DFT results

The band of the O-H stretch of weakly hydrogen-bonded OH bonded to Si (one mode per cell) at the reacting site before the step Zn-O-H* + Hf(NMe2)4 → Zn-O-Hf(NMe2)3* + HNMe2 (earlier: ZnMe2 binds at O-H and loses Me as CH4, then H2O replaces the grafted group's Me with OH, releasing CH4) on α-cristobalite SiO2(101) slab bearing 4.9 single silanols (≡Si-OH) per square nanometer of surface (1.6 nm² cell) was studied in rev-vdW-DF2 (remark: not checked against measurements), where its infrared intensity (per cell, field normal to the surface) equals 17 km/mol.

Within rev-vdW-DF2, the band of the antisymmetric deformation of SiH3 bonded to Si (2 modes per cell) at the reacting site after the step SiH3CH3(g) → SiH3* + CH3* (at two bonded surface atoms (bare Si and bare Si)) on otherwise H-passivated (110) surface of Si (1.3 nm² cell) (remark: not checked against measurements; the product may have lower forms) is found to have an infrared intensity (per cell, field normal to the surface) of 2.2 km/mol.